MoRhP (Pnma) by r2SCAN => energy below which phonons contribute half of the electrical resistivity at 77 K 17 meV
SrPd3Ag2 (P6/mmm) by r2SCAN => energy below which phonons contribute half of the electrical resistivity at 77 K 7.1 meV
AsSc2Te (P6_3/mmc, hexagonal) by r2SCAN => energy below which phonons contribute half of the electrical resistivity at 77 K 17 meV
PdTe2 (P-3m1) by PBEsol+SOC => energy below which phonons contribute half of the electrical resistivity at 77 K 11 meV
Al3Cu2PtZr3 (P-62m, hexagonal) by PBEsol+SOC => energy below which phonons contribute half of the electrical resistivity at 77 K 17 meV
Hf2Ir2La (I4/mmm, tetragonal) by r2SCAN => energy below which phonons contribute half of the electrical resistivity at 77 K 8.2 meV
Ga12PtY4 (Im-3m, cubic) by PBEsol+SOC => energy below which phonons contribute half of the electrical resistivity at 77 K 14 meV
A15 Nb3Si (Pm-3n) by r2SCAN => energy below which phonons contribute half of the electrical resistivity at 77 K 15 meV
Nb3Te2 (I4/mmm, tetragonal) by PBEsol+SOC => energy below which phonons contribute half of the electrical resistivity at 77 K 14 meV
Cu3Si (Pmmn) by r2SCAN => energy below which phonons contribute half of the electrical resistivity at 77 K 14 meV
PtTh (Cmcm, orthorhombic) by r2SCAN => energy below which phonons contribute half of the electrical resistivity at 77 K 8.3 meV
NiIr2 (Immm) by PBEsol+SOC => energy below which phonons contribute half of the electrical resistivity at 77 K 18 meV
As2KRh2 (I4/mmm, tetragonal) by r2SCAN => energy below which phonons contribute half of the electrical resistivity at 77 K 14 meV
PdTh2 (I4/mcm, tetragonal) by PBEsol+SOC => energy below which phonons contribute half of the electrical resistivity at 77 K 8.5 meV
As12Rh4Sr (Im-3, cubic) by r2SCAN => energy below which phonons contribute half of the electrical resistivity at 77 K 16 meV
BPrPt3 (P4mm, tetragonal) by r2SCAN => energy below which phonons contribute half of the electrical resistivity at 77 K 11 meV
AlCuY (P-62m, hexagonal) by r2SCAN => energy below which phonons contribute half of the electrical resistivity at 77 K 14 meV
PdPt2Sc (P4/mmm, tetragonal) by r2SCAN => energy below which phonons contribute half of the electrical resistivity at 77 K 13 meV
ScHfB4 (P6/mmm) by r2SCAN => energy below which phonons contribute half of the electrical resistivity at 77 K 21 meV
BDyNi4 (P6/mmm, hexagonal) by r2SCAN => energy below which phonons contribute half of the electrical resistivity at 77 K 14 meV
C3Hf4N (Pm-3m, cubic) by r2SCAN => energy below which phonons contribute half of the electrical resistivity at 77 K 17 meV
Y3Ag4Ge4 (Immm) by r2SCAN => energy below which phonons contribute half of the electrical resistivity at 77 K 11 meV
D03 TaW3 by r2SCAN => energy below which phonons contribute half of the electrical resistivity at 77 K 20 meV
As2LaPt2Sr (P-3m1, trigonal) by PBEsol+SOC => energy below which phonons contribute half of the electrical resistivity at 77 K 8.4 meV
Sc3P2Te (P63/mmc) by PBEsol+SOC => energy below which phonons contribute half of the electrical resistivity at 77 K 21 meV
Au2Si2Sr (I4/mmm, tetragonal) by r2SCAN => energy below which phonons contribute half of the electrical resistivity at 77 K 6.9 meV
AgMg2Sc2 (I4/mmm, tetragonal) by r2SCAN => energy below which phonons contribute half of the electrical resistivity at 77 K 5.2 meV
Sr3Ag2In4 (C2/m) by r2SCAN => energy below which phonons contribute half of the electrical resistivity at 77 K 8.8 meV
CaGaSn (P6_3/mmc, hexagonal) by r2SCAN => energy below which phonons contribute half of the electrical resistivity at 77 K 8.5 meV
ZrZn (Pm-3m) by r2SCAN => energy below which phonons contribute half of the electrical resistivity at 77 K 12 meV
L12 Rh3Ti by r2SCAN => energy below which phonons contribute half of the electrical resistivity at 77 K 20 meV
LaPtSn (P-62m) by r2SCAN => energy below which phonons contribute half of the electrical resistivity at 77 K 9.0 meV